Q: What does r2SCAN give for the Σ31 (7-32)[11-2] symmetric tilt grain boundary in fcc Al?
A: The shortest Al-Al contact is 2.54 angstrom.

Q: What does r2SCAN give for the Σ19 (116)[1-10] symmetric tilt grain boundary in CsCl-type RuAl?
A: The shortest Al-Al contact is 2.67 angstrom, the shortest aluminum-ruthenium distance is 2.38 angstrom and the shortest Ru-Ru contact is 2.54 angstrom.